{"formula": "Si", "case": "chromium at a substitutional site, charge -1, spin 3/2, about C3v symmetry, nucleus: Si with 4 Si at 2.36 Å, 5.95 Å from the atom with the most spin, mean of 6 alike", "xc": "DD-PBE0 on HSE06 geometries", "net spin on the atom (in its Voronoi cell) [electrons]": -0.011}
{"formula": "4H-SiC", "case": "chromium substituting for silicon, 4H polytype, charge -2, spin 2, on the quasi-cubic site of Si, about C3v symmetry, nucleus: Si with 4 C at 1.83 to 1.91 Å, 3.07 Å from the atom with the most spin, mean of 3 alike", "xc": "hybrid DFT (HSE06)", "net spin on the atom (in its Voronoi cell) [electrons]": 0.008, "net s spin on the atom (in its PAW sphere) [electrons]": 0.002, "net p spin on the atom (in its PAW sphere) [electrons]": 0.003}